According to HSE06 on r²SCAN geometries, a Zn atom (bonded to 4 O at 1.90 to 2.05 Å) in amorphous In-Ga-Zn oxide (In:Ga:Zn = 2:1:3) (defect-free, quenched sample 7) (remark: such values missed their lab check; a learned potential made the glass) has a C_Q(⁶⁷Zn) of -19.6 MHz.
According to CCSD(T)//ωB97X-D3(BJ), the gas-phase dissociative ionization e⁻ + Sb(SiMe3)Cl2 → Sb(SiMe3)Cl⁺ (rearranged) + Cl + 2 e⁻ (remark: not checked against measurements) has a thermodynamic energy threshold E_thr at 0 K of 10.60 eV.
At the HSE06 on r²SCAN geometries level, an O atom (bonded to 1 In, 1 Ga and 1 Zn at 1.88 to 2.04 Å) in amorphous multicomponent oxide with In, Ga and Zn cations in a mole ratio of 1:4:1 (defect-free quenched configuration #7) (remark: such values missed their lab check; a learned potential made the glass) shows a ¹⁷O NMR quadrupolar coupling parameter C_Q of 4.48 MHz.
At the r²SCAN on HSE06 geometries level, the (Si_C–C_i) defect complex in cubic diamond (carbon) (charge +1, spin 1/2, about Cs symmetry, nucleus: C with 3 C at 1.30 to 1.44 Å, part of the defect and with the most spin) (remark: in a test radical the isotropic part was over 25% off the all-electron value) shows an isotropic ¹³C hyperfine coupling constant of 192 MHz and a b(¹³C) (where A∥ = a + 2b) of 71.6 MHz.
At the PBEsol on HSE06 geometries level, the (La_Hf–Y_Zr) defect complex in ordered Hf0.5Zr0.5O2 (space group Pc, monoclinic) (polar orthorhombic phase, Hf and Zr in alternate (001) planes, charge -1, spin 1/2, about C1 symmetry, nucleus: Y with 7 O at 2.16 to 2.37 Å, part of the defect, 6.97 Å from the atom with the most spin) (remark: this charge is never the stable one; the defect's images may have set the spin's place) shows a Voronoi spin population of the atom of 0.000 electrons.
At the transition-state theory on RPBE with r²SCAN+rVV10's prefactor level, a single Pd adatom at an A step (with a square microfacet) of Au(111) (remark: the same calculation in r2SCAN+rVV10 missed its lab check on barriers; the prefactor is assumed, and may be tenfold off) shows an interlayer mass-transport rate per path, exchange mechanism, downward, at 25 °C of 6.5e+09 s⁻¹, an interlayer mass-transport rate per path, exchange mechanism, downward, at 100 °C of 1.9e+10 s⁻¹ and an interlayer mass-transport rate per path, exchange mechanism, downward, at 250 °C of 6.6e+10 s⁻¹.
According to r²SCAN+rVV10, Ti(NMe2)4 adsorbed on fluorinated β-Ga2O3(010), with 2.9 terminal F and 8.7 bridging F per nm² (0.73 intact molecules per nm²) (remark: the surface is metastable, as it has a lower form) has a distortion energy of the surface on adsorption of 2.05 eV, a molecular deformation energy on adsorption of 1.98 eV, an interaction energy of adsorbate and substrate frozen in their adsorbed geometries of -7.70 eV and a dispersion component of the adsorption energy from the nonlocal correlation functional of -0.96 eV.
At the r²SCAN-D4//ωB97X-D3(BJ) level, the encounter complex of InF3 and CH3CH(CH3)OH in the gas-phase protolysis yielding In(CH3CH(CH3)O)F2 and HF (spin multiplicity 1) (remark: not checked against measurements) shows a 298 K enthalpy referenced to the isolated reactants of -123.5 kJ/mol.
According to DD-RSH-CAM, the Fe_C defect in orthorhombic silicon carbodiimide nitride (space group Aea2, orthorhombic) (remark: not converged with the cell's size; less sure for a partly filled d or f shell; the carriers may be the host's own; a charge may not be stable; this method missed its lab check) has an E(2+/+) - E_VBM of 0.31 eV and an E_CBM - E(2+/+) of 7.15 eV.
According to PW6B95-D3(BJ)//ωB97X-D3(BJ), the gas-phase abstraction Pt(CH3)2(cod) + NH2 → Pt(CH2)(CH3)(cod) + NH3 (cod: 1,5-cyclooctadiene) (remark: the same calculation in ωB97M-V missed its lab check on activation energies) has a ΔH‡ (298 K, doublet path, vs. separated reactants) of 9.8 kJ/mol.
At the r²SCAN+rVV10 level, the band of the symmetric Ir-Si stretch of SiH bonded to three Ir (mixed with the bend of IrH bonded to 9 Ir and Si; 2 modes per cell) at the reacting site after the step SiH2Cl* → SiH2* + Cl* (earlier: SiH2Cl2 dissociates at its bond to Cl) on clean Ir(111) surface (1.0 nm² supercell) (remark: not checked against measurements; one H had left the Si atom beforehand, which the equation doesn't show; the product may have lower forms) shows an integrated IR absorption intensity per cell, polarised along the surface normal of 4.1 km/mol.
According to r²SCAN+rVV10 with HSE06 band edges, the Au_i defect in cubic ordered InAs0.25P0.75 (space group P-43m, cubic) (atomically ordered alloy, each species in equilibrium with its pure elemental phase) (remark: a lower state may be missing; not checked against measurements) has a defect formation energy with EF halfway between the VBM and CBM of 1.62 eV and a favored charge state for the Fermi level at the gap center of 1 e.
At the r²SCAN+rVV10 level, the band of the O-H stretch of weakly hydrogen-bonded OH bonded to two Al (one mode per cell) at the reacting site after the step O-H* + SiPh(OMe)3 → O-SiPh(OMe)2* + MeOH on hydroxylated α-Al2O3(0001) with a bridging OH density of 15.3 nm⁻² (1.4 nm² supercell) (remark: such values missed their lab check in r2SCAN+rVV10; the product may have lower forms; rough for a hydrogen-bonded group) shows an anharmonic frequency (Morse estimate) of 3597 cm^-1.
At the r²SCAN+rVV10 level, the etch step (*N)2SiF2 + H2O(g) → (*N)SiF2(OH) + *NH (H2O breaking the Si-N back bond; once the site has reacted with 1 HF) on β-Si3N4(10-10) with 4.5 NH2 and 4.5 NH per nm² (1.32 nm² cell) shows a zero-point energy term ΔZPE in the reaction barrier from the adsorbed state of -0.09 eV, a vibrational zero-point correction to the saddle-point energy relative to the infinitely separated reactants of -0.01 eV, a ZPE correction to the reactant adsorption energy of 0.08 eV and a ΔZPE of reaction, from isolated reactants to product of 0.13 eV.
At the DFT (r2SCAN) level, the Si vacancy on Si-terminated C11b WSi2(101) (ideal cut, lowest-energy termination) (remark: not checked against measurements; this ideal face wouldn't be stable in equilibrium; may not be converged with the cell's size) shows an effective formation energy for the stoichiometric composition of the bulk at 300 °C, relative to that bulk of 2.14 eV.
At the rev-vdW-DF2//r²SCAN+rVV10 level, the reaction ZrBr3* + F* + SiBr4(g) → ZrBr4* + SiFBr3(g) at a top Zr atom (originally bonded to 6 F) on β-ZrF4(-111) slab (surface unit cell of 1.80 nm²) (remark: not checked against measurements; a state may be metastable) shows a ligand uptake energy (negative = exothermic) of 0.46 eV.
At the PBEsol on HSE06 geometries level, the (Bi_Si–Si_i) defect complex in silicon (charge 0, spin 1/2, about Cs symmetry, nucleus: Si with 3 Si at 2.29 to 2.34 Å and 1 Bi at 2.53 Å, part of the defect, 2.53 Å from the atom with the most spin) (remark: the isotropic part lacks core polarization) shows a ²⁹Si a_iso of 3.68 MHz and an anisotropic ²⁹Si hyperfine constant b (A∥ = a + 2b) of -1.03 MHz.
According to r²SCAN ΔSCF on r²SCAN+rVV10 geometries, a Zr atom (bonded to 4 N, and to O of the surface) of intact adsorbed Zr(NMe2)4 on dried amorphous SiO2, with strained, exposed Si and 1.4 free OH per nm² (coverage 0.69 per nm²) (remark: not checked against measurements; one small patch, and a learned potential made the glass; the surface is metastable, as it has a lower form; less sure for a transition metal in a compound) has a Zr 3d5/2 binding energy shift referenced to Zr bonded to 4 N in gas-phase tetrakis(dimethylamido)zirconium of 1.96 eV, an initial-state part of the Zr 3d5/2 shift (relative to Zr bonded to 4 N in gaseous Zr(NMe2)4) of 2.56 eV and a final-state (screening) part of the Zr 3d5/2 shift (relative to Zr bonded to 4 N in gaseous Zr(NMe2)4) of -0.60 eV.
At the r²SCAN ΔSCF on r²SCAN+rVV10 geometries level, a Si atom (bonded to O and 3 C) of intact adsorbed SiMe3(OEt) on (-111)-oriented monoclinic ZrO2 after surface hydroxylation (4.5 × 10¹⁴ OH/cm² in bridging sites) (adsorbate coverage of 0.75 per nm²) (remark: not checked against measurements; a bond of the surface opens) shows a core-level Si 2p3/2 binding-energy shift (relative to Si bonded to O and 3 C in gaseous SiMe3(OEt)) of 0.21 eV, an initial-state part of the Si 2p3/2 shift (relative to Si bonded to O and 3 C in gaseous SiMe3(OEt)) of 1.30 eV and a final-state (screening) part of the Si 2p3/2 shift (relative to Si bonded to O and 3 C in gaseous SiMe3(OEt)) of -1.09 eV.
According to DD-r²SCAN + one-dimensional multiphonon theory with HSE06 coupling, the Al_As defect in aluminum arsenide (N↑ − N↓ equivalent to 2 μB at q = 0 and 1 μB at q = -1) (remark: from an extrapolated curve; other routes probably dominate; such values missed their lab check badly, and real capture can be far faster) has a direct multiphonon electron capture cross-section at 300 K, charge state 0 of 2.2e-22 cm² and a direct multiphonon hole capture cross-section at 300 K, charge state -1 of 7.8e-23 cm².
At the ωB97M-V/SMD//B3LYP-D4 level, the aqueous cleavage of the Si-O bond of Si(CH=CH2)(CH3)2-OSiH3 (a cluster model of a silylated oxide or low-k film) by water (extra explicit H2O: 3, medium: pure water, mechanism: direct with no adduct) (remark: this method missed its lab check) shows a free energy of activation ΔG_act (25 °C, max. rise from reactants or any prior minimum) of 137.4 kJ/mol and a log₁₀(k_TST/s⁻¹) per bond (pure H₂O, 25 °C) of -11.3.
At the hybrid DFT (HSE06) level, Li on Zn's site next to W on In's site in InGaZnO4 (space group P2/m) (Ga and Zn ordered in rows, charge 0, spin 1, on the In site with 6 O at a mean 2.19 Å, about C1 symmetry, nucleus: In with 6 O at 2.14 to 2.23 Å, 3.33 Å from the atom with the most spin, mean of 2 alike) (remark: sensitive to the k-mesh) shows a CQ(¹¹⁵In) of 155 MHz, an EFG asymmetry parameter η of 0.61, a Voronoi spin population of the atom of 0.017 electrons, a PAW-sphere s spin population of the atom of 0.016 electrons, a Np↑ − Np↓ in the atom's PAW sphere of 0.004 electrons and a Nd↑ − Nd↓ in the atom's PAW sphere of 0.001 electrons.
According to hybrid DFT (HSE06), diffusion of a vacant O site along the (120) twin boundary in HfO2 of monoclinic structure (charge state +2) (remark: the same calculation in r2SCAN missed its lab check; no finite-size charge correction) has a diffusion barrier along [001] of 0.85 eV, a migration barrier in the plane, perpendicular to [001] of 1.16 eV and a migration barrier along the easiest direction, referenced to bulk of 0.01 eV.
At the HSE06 ΔSCF on HSE06+D3(BJ) geometries level, a Hf atom (bonded to 6 O at 2.06 to 2.29 Å and 1 Cl at 2.47 Å; bonded to the added Cl; 2.7 Å into the amorphous HfO2 from the interface) at an O dangling bond (backed by two Hf) with Cl in place of the O (charge 0; 0.9 Å into the amorphous HfO2 from the interface) in a stack of monolayer WSe2 capped with amorphous HfO2 (remark: atoms' shifts narrowly missed their lab check; one small model of the interface; the frozen core made Hf's shifts 21% too large in test molecules) shows a Hf 4f CLS vs. mean BE inside defect-free a-HfO2 of 0.04 eV.
According to DFT (r2SCAN), an O atom (bonded to 2 Ga and 2 Zn; to 1 Ga and 2 Zn without the defect; 3.30 Å from the defect) at interstitial H (charge -1; as a hydroxyl; nearest metals Zn at 2.2 Å, Zn at 2.3 Å, Ga at 2.4 Å, Ga at 2.5 Å and Zn at 2.6 Å) in a-GaZnO (Ga:Zn = 1:1) (remark: not checked against measurements; a learned potential made the glass; metals trap two of the electrons; includes a lasting rearrangement of the glass; without the cell's charged background, about 0.2 eV higher per unit of positive charge; with the core hole its sign may differ) has a ΔEB(O 1s, initial state) with respect to the pristine-film O average of -0.01 eV and an initial-state ΔBE(O 1s) vs. the same atom without the defect of -0.15 eV.
At the DD-PBE0 on HSE06 geometries level, the (Si_B–v_N) defect complex in c-boron nitride (charge 0, spin 1, about C3v symmetry, nucleus: N with 4 B at 1.56 to 1.58 Å, 3.39 Å from the atom with the most spin, mean of 3 alike) shows an isotropic hyperfine parameter A_iso of ¹⁴N of -0.87 MHz, an axial part b of the ¹⁴N hyperfine interaction (A∥ = a_iso + 2b) of 0.38 MHz and a Voronoi spin population of the atom of 0.003 electrons.
According to HSE06 ΔSCF on r²SCAN+rVV10 geometries, an O atom (in OH; bonded to H, and to Si of the surface) of reacted H2O2 (split into OH (on Ge and Si) and OH (on Si)) on bare Si0.5Ge0.5(100) in the p(2×2) buckled-dimer reconstruction (adsorbate coverage of 0.82 per nm²) (remark: one random arrangement of the alloy; other products may be lower) has a binding energy Eb of the oxygen 1s level with respect to the vacuum level of the surface without adsorbates (calibrated to one measured line) of 537.05 eV.
According to r²SCAN+rVV10//rev-vdW-DF2, ZrCp2 adsorbed on Al-terminated D023-ZrAl3(110) (remark: the same calculation in rev-vdW-DF2 missed its lab check) has an energy of formation from Zr(s), CH4(g) and H2(g) of 9.96 eV.
According to HISS, an H interstitial near where pseudomorphic Al0.25Ga0.75As meets the (001) face of GaAs (2.8 Å into the Al0.25Ga0.75As from interface 1, bonded to 1 As + 1 Ga at charge +1, bonded to 1 Al at charge -1) (remark: one site in one model; its depth differs with its charge; the same calculation in HSE06 missed its lab check) has a U_eff = E(q+1) + E(q−1) − 2E(q) at q = 0 of -1.05 eV.
According to r²SCAN ΔSCF on r²SCAN+rVV10 geometries, a surface O atom (bonded to H and Zn, and to Cl of the adsorbate; donating an H bond to O; 0.5 Å above the adsorbate-free surface's top heavy atom) beside intact adsorbed ClF3 on hydroxylated (0001) slab of wurtzite ZnO (bridging OH: 5.6 nm⁻²) (adsorbate coverage of 0.92 per nm²) (remark: its lab check passed, but had no case like this; the slab has an unscreened polarization field; partly dissociated, with a bond stretched by over 18%; the slab's own field lowers the top's lines by roughly 0.2 eV against the substrate's; at best metastable, as a reacted form is lower; a bond of the surface opens) has a binding energy Eb of the oxygen 1s level with respect to the vacuum level of the surface without adsorbates (calibrated to one measured line) of 535.34 eV, an O 1s relative binding energy (substrate line set to zero) of 2.06 eV and an initial-state component of the O 1s binding energy shift with respect to the substrate line of 1.60 eV.
At the DFT (r2SCAN) level, the Bi_Mg defect in cubic ordered Mg0.125Zn0.875Se (space group F-43m, cubic) (alloy with an ordered atomic arrangement) shows a bismuth Bader net charge at a total defect charge of +1 of 1.10 e.
At the r²SCAN-D4/SMD//B3LYP-D4 level, Ti-O bond scission by aqueous HF2⁻ in Ti(OSiH3)2(OH)-OSiH3 (a model cluster for Ti silicate) (3 added explicit waters, c(etchant) = 1 mol/L, via initial addition of the new group to the metal) (remark: this method missed its lab check; the change with temperature is unreliable; rough, as its top isn't a saddle; the metal has fewer neighbors than in many solids, so may react far more easily than its film; the metal may hold too few waters; ωB97M-V's barriers on metals are below measured ones; forms with a further bridge, which can be much lower, were left out) shows a log10 of the per-bond transition state theory rate in s⁻¹ at 80 °C in 1 M etchant of 6.4.